Computed values

According to revPBE, trigonal ordered InAs0.5Sb0.5 (P3m1) (with +1% equibiaxial strain applied parallel to (0001)) has a calculated energy of the lowest unoccupied state relative to the highest occupied state of 0.000 eV.